We ran r2SCAN meta-GGA on an In atom (neighbours O at 2.07, 2.11, 2.11, 2.18 and 2.27 Å; nearest metal Zn at 3.28 Å; 3.51 Å from the defect) at an O vacancy holding one H (charge 0; as H on metal; the missing O was bonded to 1 In and 3 Zn; nearest metals Zn at 1.8 Å, Zn at 1.9 Å, In at 2.1 Å, Zn at 2.3 Å and Zn at 3.4 Å) in low-density amorphous InGaZnO$_4$ (4.75 g/cm³) (remark: not checked against measurements; a learned potential made the glass; this method's Ga and In couplings were 30 to 70% too small in two measured radicals; the isotropic part lacks core polarization; this form is never the stable one in HSE06) and found that its isotropic ¹¹⁵In hyperfine coupling is 48.8 MHz, its principal ¹¹⁵In hyperfine value (smallest in size) is 48.4 MHz, its principal ¹¹⁵In hyperfine value (middle in size) is 48.5 MHz and its principal ¹¹⁵In hyperfine value (largest in size) is 49.6 MHz.